Calculated properties

1. KNiAl2(PO4)3·2H2O (C2/c, monoclinic): r2SCAN+U average volume per atom 10.9 Å^3/atom
2. BaCdScF7 (Cmcm): DFT-r2SCAN main component Vzz of the EFG tensor at Ba -6.94 ×10²¹ V/m², η of the EFG at Ba 0.17, magnitude of CQ(Ba) 39.6 MHz, highest nuclear quadrupole resonance frequency of barium 19.9 MHz, main component Vzz of the EFG tensor at Cd 4.19 ×10²¹ V/m², η of the EFG at Cd 0.59
3. PtAgO3 (Fd-3m, cubic): DFT-r2SCAN DOS(EF) 0.54 per eV per atom
4. Pd13Cu3 (Amm2): DFT-r2SCAN ρλ along the worst axis 10.1 ×10⁻¹⁶ Ω m², spin polarization of the current 19 %
5. MnNbB4 (Pbam, orthorhombic): DFT-r2SCAN Nb 4d PDOS at EF (states/eV/Nb atom) 0.66, Mn 3d PDOS at EF (states/eV/Mn atom) 0.76, B 2p PDOS at EF (states/eV/B atom) 0.083
6. In3Na3TeS8 (R-3m, rhombohedral): DFT-r2SCAN 3p orbital population per S atom (occupied states) 4.8, DOS-weighted average of E − E_VBM over occupied S 3p states -2.48 eV
7. NaRbAsS3 (C2/m, monoclinic): r2SCAN+rVV10 average volume per atom 28.6 Å^3/atom
8. C12H10BrNO (P-1, triclinic): r2SCAN+rVV10 shear modulus G 4.5 GPa, tensile modulus 11.9 GPa, Poisson's ratio 0.34, volumetric mass density 1.68 g/cm^3, bulk modulus B 11.0 GPa, universal anisotropy factor AU 2.9
9. W2EuRbO8 (C2/c, monoclinic): DFT-r2SCAN absolute local spin moment on Eu including SOC 5.91 μB
10. NbSiSe (P4/nmm): DFT-HSE06 theoretical energy band gap 0.00 eV
11. NaPr(SeO4)2 (P-1): GW (G0W0 from r2SCAN) (remark: 4f levels left out) theoretical energy band gap 7.09 eV
12. BaLaAgSe3 (Cmcm): r2SCAN+rVV10 shortest Ag–Se bond length 2.63 Å, shortest La–Se bond length 3.00 Å, shortest Ba–Se bond length 3.24 Å
13. IrNiYb (Imma, orthorhombic): DFT-r2SCAN reflectivity for light of wavelength 450 nm 51 %, reflectivity for light of wavelength 550 nm 59 %, reflectivity for light of wavelength 633 nm 66 %, reflectivity for light of wavelength 650 nm 67 %
14. GdMgIn (P-62m): DFT-r2SCAN C11 99.9 GPa, C12 26.9 GPa, C13 37.7 GPa, C33 101 GPa, C44 55.2 GPa
15. CuPd8Sb2 (Immm, orthorhombic): DFT-r2SCAN interband contribution to ε2 at 0.5 eV 58, interband contribution to ε2 at 0.75 eV 48, interband contribution to ε2 at 1 eV 51, interband contribution to ε2 at 1.25 eV 35, interband contribution to ε2 at 1.5 eV 25, interband contribution to ε2 at 2 eV 18
16. GaKS2 (C2/c, monoclinic): DFT-HSE06 theoretical smallest direct gap 3.83 eV, bandgap calculated with spin–orbit coupling (SOC) 3.83 eV